Computed values

hexagonal YAlO3 by DFT (r2SCAN) → rigidity modulus 90 GPa, E 233 GPa
AuCu3-type YIn3 in Pm-3m, (111) surface by r2SCAN+rVV10 → surface energy γ 0.9 J/m^2
Ti3Nb2Ge3 in C2/m, monoclinic by DFT (r2SCAN) → net magnetization 0.0 μB/atom
BiSbBr6 in R3, rhombohedral, (01-12) face by optB86b-vdW → surface energy γ 0.2 J/m^2